Computed values

## Cs3RbSe2 (Ibam)
hybrid DFT (HSE06) results
calculated band gap: 2.60 eV

## monoclinic Sr2Pb3O8 (strontium lead oxide) (No. 12)
TASK results
calculated E_g^dir: 2.597 eV

## orthorhombic ordered GeS0.75Te0.25 (No. 38)
DFT (r2SCAN) results
remark: doubtful: the gap is so narrow that the bands may be inverted
hole effective mass (harmonic mean over directions): 0.222 m₀

## cubic intermetallic TiFe4In (No. 216)
MACE-MPA-0 (machine-learned potential) results
remark: without LO-TO splitting
maximum zone-center phonon frequency (no LO-TO splitting): 266 cm-1

## Sr2LuInTe4 (Imma), C2/m order with 46% unlike pairs
PET-OMat-S (machine-learned potential) results
V/N: 35.2 Å³ per atom

## orthorhombic intermetallic Ta3W3Mo2 (No. 71)
MACE-MPA-0 (machine-learned potential) results
ΔE_f: -0.12 eV per atom

## AsSb2Te4 (R-3m)
rVV10 results
bulk elastic modulus: 39 GPa

## MgTiIrGa (F-43m)
PET-OMAD-S (machine-learned potential) results
V/N: 14.8 Å³ per atom

## trigonal CsScCdCl6 (cesium scandium cadmium chloride) (No. 149)
MS2 results
remark: doubtful: it includes the strain energy of another functional's geometry
ΔE_f: -1.94 eV per atom

## tetragonal BaCu2SnGe (barium copper tin germanide) (No. 107), under biaxial strain of -1.2% in the (001) plane
optB88-vdW results
average DOS within approximately ±0.2 eV of the Fermi level: 0.385 states/eV per atom

## rhombohedral ordered Sr0.5Ca0.5O (No. 166), under biaxial strain of +1% in the (0001) plane
PET-OMat-S+D3(BJ) (machine-learned potential) results
V/N: 15.6 Å³ per atom

## tetragonal Ba2Fe2O5 (dibarium ferrite) (No. 123), all spins aligned parallel
hybrid DFT (HSE06) results
net magnetization: 1.10 μ_B/atom